DFT results

| Compound | System | Theory | Remark | Minimum principal in-plane strain vs. the bulk lattice (tensile > 0) [%] | Larger principal in-plane strain with respect to bulk, tensile positive [%] | Energy gained by relaxing the in-plane lattice [meV per cation] |
|---|---|---|---|---|---|---|
| freestanding (100)-oriented nonpolar Pbcn ZrO2 thin film with a thickness of 6 cation layers | indexed on a 5.0 × 5.6 × 5.2 Å cell, in-plane lattice relaxed, with areas as cut, bare | r2SCAN+rVV10 | not checked against measurements; the Pbcn crystal isn't quite a minimum; the film left that phase as it relaxed, and what it became depends on the search | -5.26 | 0.48 | 88.1 |